Calculated properties

| Formula | Symmetry | Theory | E_f [eV per atom] |
|---|---|---|---|
| ordered In0.5Ga0.25Al0.25As | I-4 | DFT (r2SCAN) | -0.46 |